{"compound": "monoclinic HfO2", "system": "complex formed by Zr incorporated on the Hf sublattice and Ta incorporated on the Hf sublattice, q = -1, S = 1, approximate C1 symmetry", "method": "HSE06 hybrid DFT", "net spin on all the Hf atoms [electrons]": 0.16, "net spin on all the O atoms [electrons]": 0.54, "net spin on all the Ta atoms [electrons]": 1.24, "net spin on all the Zr atoms [electrons]": 0.06}